DFT results

aluminum nitride, point defect Y(Al) by r2SCAN → net atomic charge of Y from Bader analysis, defect charge state 0 1.97 e
YF3(010), top Y atom (originally bonded to 8 F) carrying 2 Cl (the surface has 2 F fewer), A = 1.66 nm² per surface cell by r2SCAN+rVV10 → Bader charge of the Y atom 2.40 e, total ligand charge from Bader analysis -1.50 e, distance the Y atom is displaced outwards 0.02 Å, shortest bond length between the Y atom and the surface 2.21 Å, no. of Y-surface bonds left 7
fluorinated bixbyite Y2O3(111), with 3.1 F per nm², top Y atom (originally bonded to 3 O and 3 F) carrying 2 hfac (the surface has 2 F fewer), 1.94 nm² cell by r2SCAN+rVV10 (remark: a state may be metastable) → Bader charge of the Y atom 2.25 e, total ligand charge from Bader analysis -1.81 e, distance the Y atom is displaced outwards 0.14 Å, shortest bond length between the Y atom and the surface 2.18 Å, no. of Y-surface bonds left 5
1T-hafnium disulphide [No. 164], point defect Y(Hf) by r2SCAN+rVV10 → net atomic charge of Y from Bader analysis, defect charge state -1 1.97 e